With PBE0, we obtain for MgAl2GeN4 [I-42m] a calculated smallest direct gap of 5.46 eV, a mass density of 3.90 g/cm3 and an energy above the convex hull of competing phases of 40 meV per atom. Calculations on a (100)-oriented Mg16S15Cl surface [I-43m] with r²SCAN yield a γ_surf of 0.75 J/m². Calculations on Cd2ZnO3 [Imm2] with HSE06 with spin-orbit coupling where it matters, at 300 K yield a HSE06 electron DOS mass of 0.18 m₀. Calculations on LiGd2S3 [C2/c] with r²SCAN+rVV10 (remark: 88% if the elements aren't told apart) yield a percentage area of the main crystallographic form in the equilibrium habit of 58 %.